First-principles data

| Compound | Space group | Theory | Remark | Energy of mixing from InPSSe3 and InPSTe3 in the P1 structure [meV/atom] |
|---|---|---|---|---|
| In$_{2}$P$_{2}$S$_{2}$Te$_{5}$Se | P1, triclinic | HSE06 | doubtful: it includes the strain energy of another functional's geometry | 4.344 |